Calculated properties

At the GGA-PBE level, LaIrCuGe₂ (P4/nmm, No. 129) shows a calculated band-gap energy of 0.00 eV.